r2SCAN gives a (11-20)-oriented surface of lonsdaleite Ge (H-passivated thin film, t = 8.0 Å) (remark: doubtful: it includes the strain energy of another functional's geometry) an excess energy per unit surface area vs. the bulk and free H2 molecules of 0.366 J/m^2.